Calculated properties

| Formula | System | Functional | Remark | CQ(⁷⁵As) [MHz] |
|---|---|---|---|---|
| zinc-blende gallium arsenide | interstitial H next to a Ga antisite on the As site, charge 0, spin 1/2, about Cs symmetry, nucleus: As with 4 Ga at 2.44 to 2.47 Å, 3.95 Å from the atom with the most spin, mean of 2 alike | PBEsol on HSE06 geometries | rough, as it's sensitive to the k-mesh | -7.03 |